First-principles data

| Compound | Symmetry | Method | Lowest optical phonon frequency at Γ (imaginary shown as negative) [cm^-1] |
|---|---|---|---|
| rhombohedral RbZnSeH | R-3m | PET-OMAD-S (machine-learned potential) | 48.16 |
| Hf2PdP | Cmcm | SevenNet-l3i5 (machine-learned potential) | -35.45 |
| CaSnSb2O8 | Cmmm | MACE-MPA-0 (machine-learned potential) | 99.47 |
| rhombohedral MgPb2Sn2Se5 | R3m | PET-OMAD-S (machine-learned potential) | 34.44 |